crystal; space group; case; functional; remark; result; experiment
β-copper aluminum dioxide; -; (010) biaxial strain, ε = +1%; WC; -; effective mass of electrons 0.59 mₑ; -
BiBr6Cs2Cu; P4/mmm, No. 123; -; PET-MAD-S 1.6 (machine-learned potential); without LO-TO splitting; top zone-centre optical mode 152 cm^-1; -
Mo3NbSe8; Imm2, No. 44; -; PBE+D3(BJ); doubtful; mean density of states in a window of roughly ±0.4 eV centred on EF 0.279 states/eV per atom; -
TiB; Pnma; -; LDA; -; longest B–X distance (X = first-shell neighbor) 1.786 Å; -
rocksalt lead monosulfide; -; -; LDA; -; calculated band gap 0.2 eV; band gap 0.41 eV (direct)
Al2InN5Sc2; R-3m, No. 166; -; GGA-PBE; -; K0 202 GPa; -
zirconium disulphide; -; 2D sheet, uniaxially strained by +1% along a shortest lattice vector; PET-MAD-S 1.6+D3(BJ) (machine-learned potential); -; "E_strain 0.875 meV/atom; uniaxial stress (tension positive) 0.721 N/m"; -
GeO6PbSi; P2, No. 3; -; GGA-PBEsol; -; calculated band gap 1.6 eV; -